First-principles data

the lead tin sulfide PbSn4S5 (I4) was studied in r2SCAN+SOC (remark: doubtful: the gap is so narrow that the bands may be inverted), where its mean electron effective mass equals 0.10 m_e. Zn2TeSe (Pmc21) was studied in GGA-PBEsol, where its density equals 5.581 g/cm³, its mean distance to the nearest neighbour equals 2.493 Å, its lattice constant a equals 4.137 Å, its lattice constant b equals 7.145 Å, its lattice constant c equals 6.791 Å and its mean distance from Te to its 4 nearest neighbours equals 2.613 Å. Within PBEsol+DMFT, a (11-20) slab of tantalum iron boride TaFeB4 (P6/mmm) (d_slab = 4.6 Å) is found to have a calculated band gap of 0.00 eV. A Zr substitutional on Hf (ZrHf) in Hf2FeIr2CuGa2 (P-4m2) (doped with 25% zirconium) was studied in rVV10, where its density of states within about 0.4 eV of the Fermi level equals 0.459 states/eV per atom and its spin polarisation near the Fermi level equals 27.59 %. Within LDA, Mg3Ga intermetallic (Pmmn) (remark: doubtful) is found to have a density of states within about 0.4 eV of the Fermi level of 0.381 states/eV per atom. NdBi2O4I (P4/mmm) was studied in GGA-PBEsol, where its density of states within about 0.4 eV of the Fermi level equals 0.610 states/eV per atom, its spin polarisation near the Fermi level equals 97.60 % and its largest spin moment on one atom equals 2.889 μB. Within r²SCAN, the (0001) surface of Co2Sn3 (P63/mmc) (12.6 Å film) is found to have a work function of 4.30 eV. Within PET-OMAD-S (machine-learned potential), an Ag substitutional on Pd (AgPd) (site 2 of 3) in Pd5AuAl6 intermetallic (P2/m) (substitution level 1/20) is found to have a substitution energy of 1.70 eV.